Calculated properties

| compound | symmetry | system | method | upper cut-off frequency enclosing 50% of the integrated spectral thermal conductivity κ(ω) for 100 nm grains [cm-1] | upper cut-off frequency enclosing 90% of the integrated spectral thermal conductivity κ(ω) for 100 nm grains [cm-1] |
|---|---|---|---|---|---|
| alpha-BaAlF5 | - | temperature: 300 K | DFT-r2SCAN | 53 | 325 |
| PrBS3 | Pna21 | at 300 K | DFT-r2SCAN | 47 | 122 |
| CuAlSnSe4 | #82 | temperature: 300 K | r2SCAN+rVV10 | 42 | 73 |
| ZnCoSi2O6 | #15 | temperature: 300 K | r2SCAN+U | 88 | 337 |
| Gd3NCl6 | #2 | temperature: 300 K | DFT-r2SCAN | 31 | 239 |
| LaY3Se6 | P21/m | at 300 K | r2SCAN+rVV10 | 58 | 131 |
| ZrGeO4 | #141 | temperature: 300 K | DFT-r2SCAN | 120 | 270 |
| BiGaRuO6 | P42nm | at 600 K | DFT-r2SCAN | 83 | 225 |
| Cd2SnSiP4 | I-4 | at 300 K | DFT-r2SCAN | 51 | 103 |
| Sr3Ga3Ge2NbO14 | #150 | temperature: 300 K | DFT-r2SCAN | 62 | 266 |
| Fe2O2(TeO3) | #14 | temperature: 600 K | r2SCAN+U | 59 | 249 |
| NiGa2Se4 | P-3m1 | at 300 K | r2SCAN+rVV10 | 70 | 117 |
| MgS | #160 | temperature: 600 K | DFT-r2SCAN | 117 | 216 |
| BaLa2CoS5 | #140 | temperature: 600 K | DFT-r2SCAN | 45 | 151 |
| SrFe2OS2 | #59 | temperature: 300 K | DFT-r2SCAN | 66 | 141 |
| Cu2InCrO4 | #164 | temperature: 600 K | r2SCAN+U | 106 | 248 |
| Ba2CaGa2As4 | #12 | temperature: 600 K | r2SCAN+rVV10 | 47 | 107 |
| SrAl2Te2Se2 | #66 | temperature: 600 K | r2SCAN+rVV10 | 42 | 336 |
| ScAlO3 | #148 | temperature: 600 K | DFT-r2SCAN | 139 | 390 |
| SrCa3Te4 | #65 | temperature: 300 K | r2SCAN+rVV10 | 61 | 100 |
| BeCdGe2As4 | #82 | temperature: 600 K | DFT-r2SCAN | 55 | 130 |
| Sr2CoRuO6 | #12 | temperature: 300 K | r2SCAN+U | 116 | 294 |
| brannerite-type CdV2O6 | C2/m | at 300 K | DFT-r2SCAN | 118 | 552 |
| Cs2Li2ThTe4 | #12 | temperature: 300 K | r2SCAN+rVV10 | 36 | 84 |